Calculated properties

| Crystal | Method | Remark | Energy per atom referenced to the R3m structure [meV per atom] |
|---|---|---|---|
| rock salt silicon carbide | GGA-PBEsol | doubtful: it includes the strain energy of another functional's geometry | 657.5 |